{"compound": "Zr-site Ag in amorphous Ni50Zr50", "system": "avg. over sites", "method": "PBEsol on r2SCAN geometries", "remark": "the same calculation in r2SCAN missed its lab check; a learned potential made the glass; only 1 site gave a value; sites were chosen for an easy hop of the host's atom", "ΔQ relative to Zr self-diffusion (ΔEm − Eb, vacancy mechanism, Eb > 0 for attraction) [eV]": 0.33}
{"compound": "Sn on Zr's site in amorphous Cu50Zr50", "system": "mean over sites", "method": "r2SCAN meta-GGA", "remark": "this method missed its lab check; a learned potential made the glass; only 1 site gave a value; sites were chosen for an easy hop of the host's atom", "ΔQ relative to Zr self-diffusion (ΔEm − Eb, vacancy mechanism, Eb > 0 for attraction) [eV]": 0.12}
{"compound": "Bi on Zr's site in amorphous Ni50Zr50", "system": "mean over sites", "method": "r2SCAN meta-GGA", "remark": "this method missed its lab check; a learned potential made the glass; only 2 sites gave a value; sites were chosen for an easy hop of the host's atom", "ΔQ relative to Zr self-diffusion (ΔEm − Eb, vacancy mechanism, Eb > 0 for attraction) [eV]": -0.06}